Computed values

1. GaAlB2N4 in P3m1: PBE (remark: without LO-TO splitting) highest zone-center phonon 1167 cm-1